Calculated properties

crystal; space group; functional; formation energy [eV per atom]; expt.
zirconium trichloride; P6₃/mcm, No. 193; RPBE; -1.77; ZrCl3 (phase not stated): formation enthalpy = -179 kcal/mol (single crystal, 298.15 K)